First-principles data

Within dielectric-dependent range-separated hybrid r2SCAN, the Cr_Mo-V_Te defect pair in a free-standing 2H-MoTe2 monolayer is found to have a stable defect charge q (EF = midgap) of 0.00 e, a most positive stable charge state of 1 e and a minimum stable defect charge q_min of -2 e.
Within ωB97M-V//ωB97X-D3(BJ), the product complex of the vapor-phase ligand redistribution MoOCl4 + Al(C2H5)3 → MoO(C2H5)Cl3 + Al(C2H5)2Cl (spin singlet) (remark: not checked against measurements) is found to have a relative enthalpy at 298 K (vs. separated reactants) of -197.7 kJ/mol.
Within r²SCAN, an O vacancy near the interface of amorphous HfO2 on amorphous InGaZn4O7 (4.0 Å into the amorphous InGaZn4O7 from interface 2, at a site bonded to 1 Ga + 2 Zn) (remark: one site in one model; shallow levels aren't counted; includes a wider rearrangement of the stack; a lower structure may be missing) is found to have a q for E_VBM ≤ EF ≤ E_CBM in a-InGaZn4O7 of 2 e.
Ga2O3 (gallia) [C2/m] (β-gallia-type structure, axes b < c < a, β = 104°, in hydrostatic tension) was studied in GGA-PBEsol, where its hydrostatic stress σh (tension positive) at 0.8% average linear strain equals 3.82 GPa, its hydrostatic stress σh (tension positive) at 2% average linear strain equals 8.90 GPa and its hydrostatic stress σh (tension positive) at 3% average linear strain equals 12.4 GPa.
Within ωB97M-V//ωB97X-D3(BJ), the gas-phase dissociative ionization e⁻ + Ta(NtBu)F → TaF + NtBu⁺ (rearranged) + 2 e⁻ (remark: not checked against measurements; spin-contaminated) is found to have a thermochemical threshold at 0 K of 11.75 eV.
Within DD-r2SCAN, Pt replacing Si (Pt_Si) in zinc-blende Si0.5Ge0.5 [F-43m] (ordered phase of the alloy, minimum-energy defect configuration at each q) (remark: the same atoms are lower as another defect; the spin is unsure; not checked against measurements) is found to have an Ω_rel at q = 0 of 0.9 Å³, a (dE_f/dε_∥)_min over orientations, (001) biaxial strain, tension positive, q = 0 of -81 meV/%, a (dE_f/dε_∥)_max over orientations, (001) biaxial strain, tension positive, q = 0 of 144 meV/%, a strain derivative of the defect formation energy for uniaxial stress along [110] (tensile strain positive), charge state 0, minimum over defect orientations of -39 meV/% and a strain derivative of the defect formation energy for uniaxial stress along [110] (tensile strain positive), charge state 0, maximum over defect orientations of 69 meV/%.
SiMe3(OH) adsorbed on bare TiN(100) (molecular adsorption, coverage 0.86 nm⁻²) was studied in r2SCAN+rVV10, where its d_min(O_ads-Ti_surf) equals 2.23 Å and its largest Si-O bond length change, adsorbed minus free molecule equals 0.023 Å.
the gas-phase dissociative electron attachment e⁻ + SeMe(CF3) → SeMe + CF3⁻ was studied in r2SCAN-D4//ωB97X-D3(BJ) (remark: not checked against measurements), where its thermochemical threshold at 0 K equals 1.11 eV.
Within LDA, antipolar orthorhombic (Pbca) Hf0.5Zr0.5O2 with Ba on 3.12% of the cation sites and compensating vacancies on 1.56% of the O sites (stress-free, one quasi-random Zr16Hf15BaO63 cell) (remark: not checked against measurements) is found to have a pseudocubic lattice parameter, shortest axis of 4.970 Å, an intermediate pseudo-cubic cell parameter of 5.047 Å and a pseudocubic long-axis length of 5.215 Å.
Within r2SCAN (VASP), Si_C at a single Shockley stacking fault (1SSF) of type (3,1) on (0001) in SiC (silicon carbide) [P63mc] (4H polytype, Zhdanov symbol read towards the Si-terminated face, charge state q = 0) (remark: not checked against measurements) is found to have a stacking-fault segregation energy (site closest to the fault plane, bulk k-site reference, negative if favorable) of 0.007 eV.
Within r2SCAN on r2SCAN+rVV10 geometries, a surface Si atom (bonded to 3 Co and 3 Si, and to C of the adsorbate; level with the adsorbate-free surface's top heavy atom; one of 2 alike) beside reacted AlEt3 (split into C2H5Al (on Co and Si) and 2 × C2H5 (on Si)) on bare CoSi2(111), ending in a Si-Co-Si trilayer (coverage 0.91 per nm²) (remark: other products may be lower) is found to have a ground-state partial charge on Si from Bader analysis of 1.00 e and a final-state Bader charge of Si, including the core-hole charge of -0.07 e.
the gas-phase reaction Si(CH3)2(N(CH3)2)2 + SiH(OSiH3)3 → SiH(CH3)2(N(CH3)2) + Si(OSiH3)3(N(CH3)2) (second reactant: a molecular model of a hydride; surface modeled: silica) was studied in ωB97X-D3(BJ), where its ΔrS(298 K, 1 bar) equals 23.3 J/(mol K) and its zero-point energy correction to the reaction enthalpy equals -1.4 kJ/mol.
Within r²SCAN, Au replacing Ni (Au_Ni) in NiSi (nickel monosilicide) [Pnma] is found to have an Au Bader charge of -1.20 e, an atomic magnetic moment of gold of 0.0 μB, a relaxation volume ΔV_rel of 9.9 Å³, a d_min(Au-Si) of 2.41 Å and a d_min(Au-Ni) of 2.66 Å.
an isolated neutral N–Xe atom pair (lowest state found, impact parameter b = 0, vs. Ecm) was studied in scalar-relativistic LDA (remark: not checked against measurements), where its closest-approach distance at 1 eV equals 2.039 Å, its closest-approach distance at 3 eV equals 1.640 Å, its closest-approach distance at 10 eV equals 1.399 Å, its closest-approach distance at 30 eV equals 1.180 Å, its closest-approach distance at 100 eV equals 0.926 Å and its closest-approach distance at 300 eV equals 0.679 Å.
A Zn atom (bonded to 5 O at 1.95 to 2.28 Å) in melt-quenched amorphous InGaZnO4 (quench rate 3 K/ps) (non-defective cell, melt-quench realization 8) was studied in HSE06 on r2SCAN geometries (remark: such values missed their lab check; a learned potential made the glass; the sign means little, as η is near 1), where its ⁶⁷Zn quadrupole coupling C_Q (eQV_zz/h) equals -14.6 MHz.
Within r2SCAN+rVV10, the reaction Ru(dmbd)(CO)3 → Ru(dmbd)(CO)2* + CO (Ru(dmbd)(CO)3 = tricarbonyl(2,3-dimethylbutadiene)ruthenium) at a full inhibitor layer of bis(dimethylamino)dimethylsilane (bound by SiMe2(NMe2)2 + H* → SiC4H12N* + C2H7N; 2.1 per nm²) on amorphous SiO2 with 4.1 OH per 100 Å² of surface (cell footprint 1.45 nm²) (remark: one patch of a glass that a learned potential made; the slab has a lower form) is found to have a Bader charge of the reacting O atom at the transition state of -1.45 e, a Bader charge of the reacting Ru atom at the transition state of 0.85 e and a Bader charge of the reacting C atom at the transition state of 1.16 e.
gaseous TiOF (name: fluorooxotitanium) was studied in B2GP-PLYP-D3(BJ)//ωB97X-D3(BJ) (remark: not checked against measurements; a ground state's spin is unsure), where its adiabatic electron affinity equals 1.34 eV and its vertical detachment energy of the anion equals 1.36 eV.
Intact adsorbed GeCl4 on a-Al2O3 functionalized with OH at 7.2 groups/nm² (coverage = 0.90/nm2) was studied in r2SCAN on r2SCAN+rVV10 geometries (remark: one small patch, and a learned potential made the glass; the surface is metastable, as it has a lower form; a bond of the surface opens), where its ΔE_vac relative to the adsorbate-free surface equals 0.67 eV.
Within LAK ΔSCF on r2SCAN geometries, a Hf atom (bonded to 4 O at 2.02 to 2.12 Å and 2 Mo at 2.96 to 3.32 Å; 2.6 Å into the monoclinic HfO2(010) from the electrode's outer plane) in a stack of monoclinic HfO2(010) between Mo(110) electrodes (remark: atoms' shifts narrowly missed their lab check; one small model of the interface; a final state screened by an electron from the metal, up to 1 eV under the poorly screened one; the oxide's binding energies are probably too high) is found to have a Hf 4f chemical shift with respect to HfF4 vapour (solid's binding energy from the Fermi level, vapour's from the vacuum level) of -9.40 eV.
gaseous Cr(acac)3 (acac: acetylacetonato) was studied in PBE0-D3(BJ), where its Cr-L bond length (L bound through O) equals 1.967 Å, its intrinsic atomic orbital charge on the central Cr equals 1.51 e and its central-atom Cr charge from Bader charge analysis equals 1.96 e.
Within scalar-relativistic r2SCAN, an isolated neutral O–Sn atom pair (lowest state found, impact parameter b = 0, vs. Ecm) (remark: not checked against measurements) is found to have a closest-approach distance at 1 eV of 1.422 Å, a closest-approach distance at 3 eV of 1.384 Å, a closest-approach distance at 10 eV of 1.289 Å, a closest-approach distance at 30 eV of 1.140 Å, a closest-approach distance at 100 eV of 0.904 Å and a closest-approach distance at 300 eV of 0.678 Å.
Within DD-RSH-CAM, O on F's site in alpha-AlF3 [R-3c] (remark: this method missed its lab check on levels) is found to have a no-phonon line energy for hole trapping by the defect in charge state -1 of 8.91 eV, a reorganisation energy λ for hole capture by a centre of charge -1 of 2.07 eV, an average phonon energy ⟨ħω⟩ for hole trapping at a defect of charge -1 of 85 meV, a lower bound on the Huang–Rhys factor S for hole capture in charge state -1 of 24.5, a classical hole capture barrier (q = -1) of 5.65 eV and a luminescence peak if a centre of charge -1 captures a hole radiatively of 6.84 eV.
Within DD-RSH-CAM, Nb replacing B (Nb_B) in hexagonal boron nitride is found to have a highest stable charge state of 2 e and a lowest stable charge state q of -2 e.
Within RPBE on rescaled rev-vdW-DF2 geometries, the Mo3Si(110) slab with one Ag atom substituted at the Mo site 4.1 Å below its Si-terminated surface (remark: the same calculation in rev-vdW-DF2 missed its lab check on pure metals) is found to have a ΔE_sub (Ag from Ag(s), Mo to Mo(s)) of 2.81 eV.